Al3P2Sb in Imm2 by MACE-MPA-0 (machine-learned potential) → B_0 80 GPa
TiAlCo6 in P4/mmm by MACE-MPA-0 (machine-learned potential) → B_0 172 GPa
Cs₂AgBiSb₂ in P-4m2, no. 115 by PET-MAD-S 1.6 (machine-learned potential) → B_0 18 GPa
InAlO₃ in R3c, no. 161 by DFT (PBEsol) → B_0 181 GPa
KTlBr2 in P-3m1 by DFT (PBEsol) → B_0 18 GPa
ordered Hg₀.₅Zn₀.₅Se in P6₃mc, no. 186 by PET-MAD-S 1.6 (machine-learned potential) → B_0 52 GPa
Lu₂SbBi in R-3m, no. 166 by MACE-MPA-0 (machine-learned potential) → B_0 58 GPa
KLaZr2O6 in P4/mmm by MACE-MPA-0 (machine-learned potential) → B_0 164 GPa